crystal  symmetry  case  functional  Bader charge on Fe [e]  μ(Fe) [μ_B]  trace of the relaxation volume tensor [Å3]  shortest iron-tungsten distance [angstrom]
cubic W  Pm-3n  Fe_i  DFT (r2SCAN)  -0.74  0.77  15.0  2.20